LAK on r2SCAN geometries run on am-InGaZnO₄, Ga atom (bonded to 5 O at 1.86 to 2.11 Å), defect-free, quenched sample 6 (remark: such values missed their lab check; a learned potential made the glass) finished: ⁷¹Ga NMR quadrupolar coupling parameter C_Q = 22.0 MHz